Computed values

LaGeTe$_3$ (P2$_1$/c) | r²SCAN+rVV10 | formation enthalpy: -1.0 eV per atom
Be$_4$TcTi (F$\bar{4}$3m) | DFT-r2SCAN | formation enthalpy: -0.4 eV per atom
ZnRh$_4$Y$_2$Ge$_3$ (P$\bar{4}$m2) | DFT-r2SCAN | formation enthalpy: -0.9 eV per atom
Ti$_5$Mg (P$\bar{6}$m2) | DFT-r2SCAN | formation enthalpy: 0.1 eV per atom
ordered Rb$_{0.5}$K$_{0.5}$NpCl$_4$ (P$\bar{1}$) | r²SCAN+U | formation enthalpy: -2.3 eV per atom
Ni2Ge3S3 (R-3) | DFT-r2SCAN | formation enthalpy: -0.3 eV per atom
VCrPd4 (P4/mmm) | DFT-r2SCAN | formation enthalpy: -0.2 eV per atom
TiZrMg (P4/nmm) | DFT-r2SCAN | formation enthalpy: 0.0 eV per atom